1. Mo2Os2N (molybdenum osmium nitride) (space group No. 166), partner: sapphire(0001), face: (0 0 1): r2SCAN+rVV10 work of adhesion to sapphire(0001) by r2SCAN+rVV10 2.39 J/m², wetting ratio with sapphire(0001) by r2SCAN+rVV10 0.39, energy of the interface with sapphire(0001) by r2SCAN+rVV10 2.76 J/m²